Computed values

formula & system & theory & remark & Arrhenius activation energy of molecular desorption at 400 °C [eV] & log10 of the prefactor of molecular desorption in s⁻¹ at 400 °C & log10 k$_{des}$ (k$_{des}$ in s⁻¹) for desorption of the intact molecule at 250 °C & log10 k$_{des}$ (k$_{des}$ in s⁻¹) for desorption of the intact molecule at 400 °C & log10 k$_{des}$ (k$_{des}$ in s⁻¹) for desorption of the intact molecule at 550 °C \\
\hline
pristine Mo(110) & MoO2Cl2 adsorbed on a full inhibitor layer of methanethiol (bound by MeSH → CH3S* + ½ H2; 7.8 per nm²), slab cell with a surface area of 1.54 nm² & transition-state theory on r²SCAN+rVV10 & not checked against measurements; the adsorbed precursor is ionized, so this holds only at about one per cell; with estimated vibrations & 1.05 & 16.4 & 6.3 & 8.6 & 10.0 \\